[DFT-PBEsol] rhombohedral InAg3Au (R3m): volume = 17.9 Å³ per atom
[DFT (LDA)] hexagonal ZnLiSb (P63mc), uniaxial strain ε = +2.4% along [010]: volume = 19.1 Å³ per atom
[PET-MAD-S 1.6 (machine-learned potential)] rhombohedral InNaCl4 (R-3m): volume = 24.0 Å³ per atom
[GFN1-xTB (tight binding)] WMo3Se8 (P-6m2) (remark: doubtful: it relaxed to a cell whose proportions differ from the given one's by over 8%): volume = 19.7 Å³ per atom